Computed values

Within r2SCAN+U shifted to the HSE06 gap, La₃Ti₄O₁₂ in Pnma is found to have a calculated offset of the absorption onset above the band gap of 0.08 eV, a threshold energy for direct absorption of 10 per micrometer of 0.58 eV, a direct absorption coefficient at 589 nm of 0.79 per μm and a η_max of an ideal 0.5 μm thick solar cell (direct transitions only) of 8.6 %.
Within r2SCAN meta-GGA, Ca₅Sn₂Sb in I4/mcm is found to have a B/G of 1.33, a longitudinal elastic wave velocity (v_l) of 4.47 km s⁻¹, a S-wave velocity V_S of 2.74 km s⁻¹, an average sound velocity of 3.03 km s⁻¹, a Debye temperature (Θ_D) of 286 K and an amorphous limit of the lattice thermal conductivity of 0.56 W/m·K.
Cu₅Ge in R32 was studied in r2SCAN meta-GGA, where its density of states at the Fermi level equals 0.29 per eV per atom.
Rb₄CdNp₃O₁₂ in Im3̄m was studied in r2SCAN meta-GGA, where its density of states effective mass for electrons equals 5.5 m_e, its N_C (300 K) equals 3.2e+20 per cm³, its splitting between the lowest CB and the next like-spin CB equals 0.00 eV, its m*_DOS,h equals 48 m_e, its valence-band effective DOS at 300 K equals 8.4e+21 per cm³ and its E(VB) − E(VB−1) in the spin channel of the valence-band maximum equals 0.00 eV.
Cs₂ScTe₃ in Cmcm was studied in r2SCAN+rVV10, where its position of the reflectivity dip equals 570 nm and its dip reflectance equals 16 %.
LiAgHgCl4 in Imma was studied in r2SCAN meta-GGA, where its atomic volume equals 23.8 Å³/atom.
Within r2SCAN meta-GGA, YZn₄ in Cmcm is found to have a 44 component of the elastic stiffness tensor in Voigt notation of 45.2 GPa, a 55 component of the elastic stiffness tensor in Voigt notation of 47.9 GPa and a 66 component of the elastic stiffness tensor in Voigt notation of 36.3 GPa.
ScTi2Rh3 in P4/mmm was studied in r2SCAN meta-GGA, where its ρλ along the worst axis equals 12.0 ×10⁻¹⁶ Ω m².